First-principles data

## η-Ti$_{4}$Ni$_{2}$O
vdW-DF3-opt2 results
μ$_{spin}$(Ti): 0.05 μB
μ$_{spin}$(Ni): 0.04 μB